DFT results

the study of a defect (r2SCAN, against HSE06's band edges) gives a Si-for-P substitution in hexagonal ordered AlAs0.25P0.75 in P63mc a defect's formation energy in mid-gap, under the growth that favours it of 0.95 eV.
r2SCAN predicts that cubic Zn4Ge5P6Te in F-43m has a net moment of 0.00 μB per atom.
r2SCAN predicts that orthorhombic ordered LaY2Ni2CuSi5Se0.25S0.75 in Fmm2 has an energy of formation of -0.99 eV per atom.
r2SCAN gives cubic ordered Mg0.75Cd0.25S in P-43m a density of 2.79 g/cm³, an energy above competing phases of 24 meV/atom and a cohesive energy of 3.69 eV/atom.
r2SCAN gives tetragonal Al7Hf2NaSi in P4/nmm an energy of formation of -0.28 eV per atom.
r2SCAN+rVV10 gives orthorhombic Al4Sb2Te2Se in Cmc21 a volume of 30.1 Å³ per atom.
r2SCAN predicts that BaLaAlHfO6 in F-43m has a density of 7.60 g/cm³, an energy above competing phases of 101 meV/atom and a cohesive energy of 6.84 eV/atom.
r2SCAN+U predicts that triclinic ReVO6 in P1 (NSP calculation) has a volume of 12.4 Å³ per atom.
r2SCAN predicts that triclinic AlPO4 in P-1 has a density of 1.93 g/cm³ and a cohesive energy of 5.90 eV/atom. In the lab, AlPO4 (phase not stated) shows a density of 2618 kg/m³ (single crystal).
r2SCAN gives LiNi15Th16N32 in I4/m a volume of 12.8 Å³ per atom.
r2SCAN predicts that Ag3Po2 in P21/m has a density of 9.27 g/cm³, an energy above competing phases of 9 meV/atom, a cohesive energy of 2.59 eV/atom and a states at Fermi level of 0.38 per eV per atom.
r2SCAN+rVV10 predicts that triclinic In7Te8Cl5 in P1 has a volume of 33.5 Å³ per atom.
r2SCAN predicts that HfTa2 in C2/m has a shear modulus of 45 GPa and a Young's modulus of 123 GPa.
r2SCAN predicts that tetragonal AlGaPt5Ni in P4/mmm has a density of 16.47 g/cm³, an energy above competing phases of 11 meV/atom, a cohesive energy of 5.53 eV/atom and a states at Fermi level of 0.50 per eV per atom.
r2SCAN+rVV10 gives rhombohedral Li3GeSe3 in R-3 a volume of 24.4 Å³ per atom.
r2SCAN+U ΔSCF, scaled to measurement predicts that monoclinic LuLaB2O6 in P21/c has an energy of Ce³⁺'s lowest 4f-5d absorption of 3.44 eV and an energy of Ce³⁺'s 5d-4f emission of 3.08 eV.